Within DFT (r2SCAN), the (10-1) surface of Pd16B3 [C2/c] is found to have an E_vac − E_F of 4.4 eV. Within DFT (r2SCAN), a (100)-oriented Ca3 Ir1 Zn2 surface [Pnma, #62] is found to have an E_vac − E_F of 3.0 eV. a (001)-oriented Fe13 Ge2 surface [C2/m, #12] was studied in DFT (r2SCAN), where its E_vac − E_F equals 4.2 eV. The (010) surface of YCoAl2 [Cmcm] (no spin) was studied in DFT (r2SCAN), where its E_vac − E_F equals 2.6 eV. a (111)-oriented S3 Zr2 surface [Fddd, #70] was studied in DFT (r2SCAN), where its E_vac − E_F equals 4.6 eV. a (111)-oriented Bi1 C1 Ti3 surface [Pm-3m, #221] was studied in r2SCAN+rVV10, where its E_vac − E_F equals 4.3 eV. Within DFT (PBEsol), a (100)-oriented As1 Te3 Zr3 surface [P2_1/m, #11] is found to have an E_vac − E_F of 4.4 eV. a (001)-oriented P1 Te5 Zr4 surface [C2/m, #12] was studied in DFT (r2SCAN), where its E_vac − E_F equals 5.1 eV. The (11-22) surface of Ti3V2Si3 [P63/mcm] was studied in DFT (r2SCAN), where its E_vac − E_F equals 4.1 eV. The (11-21) surface of Ti6CO2 [P-31m] was studied in DFT (PBEsol), where its E_vac − E_F equals 3.7 eV. Within DFT (r2SCAN), a (10-11)-oriented kappa-Hf9W4B surface is found to have an E_vac − E_F of 3.9 eV. The (01-15) surface of Sr4Te3 [R-3m] was studied in r2SCAN+rVV10, where its E_vac − E_F equals 2.6 eV. a (21-30)-oriented Ac1 Ge3 Ti1 surface [P6_3/mmc, #194] was studied in DFT (r2SCAN), where its E_vac − E_F equals 4.0 eV. a (130)-oriented Sn2 Th1 surface [Cmcm, #63] was studied in DFT (r2SCAN), where its E_vac − E_F equals 3.8 eV. Within RPBE, a (100)-oriented Al6 Cu1 Ru5 surface [Immm, #71] is found to have an E_vac − E_F of 4.6 eV. Within DFT (r2SCAN), a (110)-oriented Au1 Eu1 Hg2 surface [Cmcm, #63] is found to have an E_vac − E_F of 3.8 eV.